ωB97M-V//ωB97X-D3(BJ) gives loss of OH⁺ from gaseous HCOOH⁺ to leave neutral HCO (parent molecule: formic acid) (remark: not checked against measurements) a dissociation energy at 0 K of 6.48 eV.
ωB97M-V//ωB97X-D3(BJ) gives the dissociation of gaseous NbFCl4⁺ into NbCl4 and F⁺ (remark: not checked against measurements) a dissociation energy at 0 K of 11.43 eV.
ωB97M-V//ωB97X-D3(BJ) gives F atom loss from gas-phase SnF2(NH2)2⁻ to give SnF(NH2)2⁻ (remark: not checked against measurements) a dissociation energy at 0 K of 3.46 eV.
ωB97M-V//ωB97X-D3(BJ) predicts that the gas-phase dissociation HfEtCl3⁺ → HfEtCl2⁺ (rearranged) + Cl (remark: not checked against measurements) has a dissociation energy at 0 K of 3.07 eV.